formula; system; theory; remark; result
Ru(acac)3(a) + O(a) = Ru(acac)2(a) + CH3C(O)2CHC(CH3)O(a) on Ru(10-11); acac: acetylacetonate; harmonic transition-state theory on RPBE//rev-vdW-DF2; "the saddle is only one stage's, and another may be higher; the barrier may be far too high, as the path may not begin at the reactant's lowest pose; DFT didn't follow the whole path"; log₁₀(k_−1/s⁻¹), reverse step, per site with θ = 1 for each reacting adsorbate, T = 300 °C 3.7
N2O* dissociation to N2* + O* on O/Rh(111) with an initial coverage of 9.9 O atoms/nm²; 1.01 nm² of surface per periodic cell; harmonic transition-state theory on RPBE//rev-vdW-DF2; "the layer rearranges into a higher form than its reference, and a lower one may exist; the barrier may be far too high, as the path may not begin at the reactant's lowest pose; the search may have missed a lower arrangement of the layer"; log₁₀(k_−1/s⁻¹), reverse step, per site with θ = 1 for each reacting adsorbate, T = 300 °C -11.5
scission of SiH3CH3* into CH3* and SiH3* on Si-terminated TiSi2 (111) in the C54 structure, precovered with 17.6 Ti atoms per nm²; 1.36 nm² of surface per periodic cell; harmonic transition-state theory on rev-vdW-DF2; "this method missed its lab check on clean surfaces' barriers; the program warned about an electronic state; an adsorbed state may be short-lived; the barrier may be far too high, as the path may not begin at the reactant's lowest pose; the path may rise further; only an estimate, as no saddle converged; further bonds break past the saddle"; log₁₀(k_−1/s⁻¹), reverse step, per site with θ = 1 for each reacting adsorbate, T = 300 °C -6.9
reaction SiH3CH3* → CH3* + SiH3* on Si-terminated CoSi2(111) precovered with 5.4 CH3 per nm²; 1.12 nm² of surface per periodic cell; harmonic transition-state theory on rev-vdW-DF2; "this method missed its lab check on clean surfaces' barriers; the surface itself rearranges; the layer rearranges into a lower form than its reference"; log₁₀(k_−1/s⁻¹), reverse step, per site with θ = 1 for each reacting adsorbate, T = 300 °C -9.8
the reaction N2O* → NO* + N* on Mo(110) precovered with 2.3 acac per nm²; 1.75 nm² cell, acac: acetylacetonate; harmonic transition-state theory on rev-vdW-DF2; "this method missed its lab check on clean surfaces' barriers; the layer has a lower arrangement that the search missed; the barrier may be too high, as the path starts above the reactants' lowest state; the layer rearranges into a higher form than its reference, and a lower one may exist"; "log₁₀(k_−1/s⁻¹), reverse step, per site with θ = 1 for each reacting adsorbate, T = 300 °C -10.5; log10 of the reactive uptake coefficient at 300 °C, excluding site blocking by the layer 0.0"
SiClF3* dissociation into SiF3* and Cl* on the Si-terminated (112) surface of tetragonal WSi2 with 9.6 preadsorbed F atoms per nm²; 1.24 nm² of surface per periodic cell; harmonic transition-state theory on RPBE//rev-vdW-DF2; "the surface itself rearranges; the layer rearranges into a higher form than its reference, and a lower one may exist; an adsorbed state may be short-lived; the barrier may be too high, as the path starts above the reactants' lowest state; may include a further rebuilding of the surface"; log₁₀(k_−1/s⁻¹), reverse step, per site with θ = 1 for each reacting adsorbate, T = 300 °C -5.3
surface step MoF5* + SiI3* → MoF4* + SiFI3* at Si-terminated MoSi2(10-11) in its hexagonal phase; -; harmonic transition-state theory on r2SCAN+rVV10//rev-vdW-DF2; "the same calculation in rev-vdW-DF2 missed its lab check on barriers; the surface itself rearranges; the path's real top is probably higher; only an estimate, as no saddle converged"; log₁₀(k_−1/s⁻¹), reverse step, per site with θ = 1 for each reacting adsorbate, T = 300 °C -0.9
Zn(C2H5)2(a) → Zn(C2H5)(a) + C2H5(a) on the cobalt (0001) surface; -; harmonic transition-state theory on RPBE//rev-vdW-DF2; "it probably has a faster way to split; no saddle, as the path falls straight to the products; a reactant or product has no intact minimum"; log₁₀(k_−1/s⁻¹), reverse step, per site with θ = 1 for each reacting adsorbate, T = 300 °C -0.3
reaction IrCp(CO)2* + O* → Ir(CO)2* + cyclo[CH(O)CHCHCHCH]* on Ir(100); -; harmonic transition-state theory on rev-vdW-DF2; "this method missed its lab check on barriers; a much lower path may exist"; log₁₀(k_−1/s⁻¹), reverse step, per site with θ = 1 for each reacting adsorbate, T = 300 °C 1.1
the reaction H2O* + Cl* → HCl* + OH* on Al/Cu-terminated η2-CuAl(001) (axes b < c < a); -; harmonic transition-state theory on r2SCAN+rVV10//rev-vdW-DF2; the same calculation in rev-vdW-DF2 missed its lab check on barriers; log₁₀(k_−1/s⁻¹), reverse step, per site with θ = 1 for each reacting adsorbate, T = 300 °C 12.4
reaction Ni(CH2CHCH2)(Cp)* → Ni(cyclo[CCHCHCHCH])(CH2CHCH2)* + H* on Al-terminated NiAl(100); -; harmonic transition-state theory on RPBE//rev-vdW-DF2; an adsorbate's ring lies on the surface, and has nearly left its metal; log₁₀(k_−1/s⁻¹), reverse step, per site with θ = 1 for each reacting adsorbate, T = 300 °C -1.9
splitting of surface-bound SiHCl3 into adsorbed SiHCl2 and one chlorine adatom on the silicon-terminated (10-12) face of NbSi2 precovered with 5.2 iodine atoms per square nanometer; 1.53 nm² of surface per periodic cell; harmonic transition-state theory on r2SCAN+rVV10//rev-vdW-DF2; the same calculation in rev-vdW-DF2 missed its lab check on clean surfaces' barriers; "log₁₀(k_−1/s⁻¹), reverse step, per site with θ = 1 for each reacting adsorbate, T = 300 °C -7.1; log10 of the reactive uptake coefficient at 300 °C, excluding site blocking by the layer -14.7"
the reaction Ni(iPr-dad)* → Ni* + iPr-dad* on Ni/Si-terminated NiSi(010) (axes b < a < c); iPr-dad: 1,4-diisopropyl-1,4-diazabutadiene; harmonic transition-state theory on rev-vdW-DF2; this method missed its lab check on barriers; log₁₀(k_−1/s⁻¹), reverse step, per site with θ = 1 for each reacting adsorbate, T = 300 °C 7.8
the reaction Zr(cyclo[C(CH3)CHCCHCH])(MeCp)* → Zr(MeCp)* + cyclo[C(CH3)CHCCHCH]* on Al-terminated D023-ZrAl3(110); -; harmonic transition-state theory on rev-vdW-DF2; "this method missed its lab check on barriers; the saddle has no imaginary mode on a rigid slab; the barrier may be too low, as DFT didn't follow the whole path; DFT didn't follow the whole path"; log₁₀(k_−1/s⁻¹), reverse step, per site with θ = 1 for each reacting adsorbate, T = 300 °C 4.6
dissociation of adsorbed Al(CH3CH(CH2)CH3)2(Cp) into adsorbed Al(CH3CH(CH2)CH3)2 and adsorbed Cp on Al/Ru-terminated RuAl(110); -; harmonic transition-state theory on optB88-vdW//rev-vdW-DF2; the same calculation in rev-vdW-DF2 missed its lab check on barriers; "log₁₀(k_−1/s⁻¹), reverse step, per site with θ = 1 for each reacting adsorbate, T = 300 °C 8.3; log10 of the reactive sticking coefficient at 300 °C 0.0"
reaction IrF* → Ir* + F* on Si-terminated IrSi(011) (axes b < a < c) precovered with 5.1 F per nm²; 1.57 nm² of surface per periodic cell; harmonic transition-state theory on optB88-vdW//rev-vdW-DF2; "the same calculation in rev-vdW-DF2 missed its lab check on clean surfaces' barriers; the surface itself rearranges; the layer rearranges into a higher form than its reference, and a lower one may exist; an adsorbed state may be short-lived"; log₁₀(k_−1/s⁻¹), reverse step, per site with θ = 1 for each reacting adsorbate, T = 300 °C 8.6